Computed values

r2SCAN+SOC run on Cu6SnWSe4S4 (space group Imm2) finished: ΔE_mix vs. F-43m Cu6SnWSe8 and F-43m Cu6SnWS8 = 2.324 meV/atom